Computed values

a-SiO2 with 1.4 free OH/nm², ligand transfer O* + SiF4 → O-SiF3* + F*, which hands F to a top Si atom (originally bonded to 4 O), simulation cell with a 1.45 nm² cross-section parallel to the surface by ωB97M-V//r²SCAN+rVV10 with a CCSD(T) cluster correction (remark: not checked against measurements; one patch of a glass that a learned potential made; the site is in a strained three-membered ring; the surface is metastable, as it has a lower form) -> E(TS) − E(adsorbed state) 1.16 eV, ETS − E_separated reactants 0.68 eV, activation energy of the reverse reaction 2.52 eV, effective barrier, defined as the largest rise from any state to a later state 1.16 eV